When thallium tetrafluoroborate [C2/c, No. 15] is calculated with r2SCAN+rVV10, the density is 5.62 g/cm³ and the cohesive energy is 4.88 eV/atom.
When α-cadmium chromate is calculated with PBE, the net moment is 0.00 μB/atom.
When ScPt5P [P4/mmm, No. 123] is calculated with r2SCAN, the volume is 15.5 Å³/atom.
When calcite-type chromium borate (double counting: following, kelvin: 600) is calculated with PBEsol+DMFT at 600 K, the magnetic ions' share of the states at the poorer edge of the gap by DMFT, taken as 0 if there is no gap or a wide band sets it is 84 % and the mean lasting moment of the Cr atoms by DMFT is 3.0 μB.
We ran r2SCAN on Sr2Cr3CoAs4 [C2/m, No. 12] and found that its energy of formation is -0.63 eV/atom.
When KCu3O4 [P4/mmm, No. 123] is calculated with r2SCAN+rVV10, the net moment is 0.00 μB/atom.
We ran the learned potential PET-OMATPES, at its own relaxed structure and not DFT's on BaFeTe2O6 [R-3, No. 148] and found that its volume in a learned potential, at its own relaxed structure is 16.38 Å³ per atom, its formation energy in a learned potential, at its own relaxed structures is -1.397 eV per atom and its energy above rivals in a learned potential, at its own relaxed structures is 313 meV per atom.
We ran r2SCAN on BaSnWO6 [P6322, No. 182] and found that its density is 6.28 g/cm³, its energy above competing phases is 109 meV/atom and its cohesive energy is 5.80 eV/atom.
We ran r2SCAN on rubidium tetrafluoroferrate(III) [R3m, No. 160] and found that its density is 3.99 g/cm³, its energy above competing phases is 38 meV/atom and its cohesive energy is 4.27 eV/atom.
When Fe9Co4Si3 [R-3m] is calculated with r2SCAN, the energy of formation is -0.28 eV/atom.
When ScCdIn2 [P4/mmm, No. 123] is calculated with r2SCAN, the volume is 21.9 Å³/atom.
When rhombohedral perovskite mercury titanate [R-3c, No. 167] is calculated with r2SCANh, the calculated least direct gap is 2.64 eV, the calculated band gap with spin-orbit coupling is 2.57 eV, the density is 8.71 g/cm³ and the energy above competing phases is 71 meV/atom.